Computed values

Calculations on BiIn3S4 (space group Cc) with G0W0 with spin-orbit coupling yield a calculated band gap of 1.18 eV.

Calculations on alpha-lithium aluminum oxide with hybrid DFT (HSE06) yield a calculated band gap of 8.42 eV.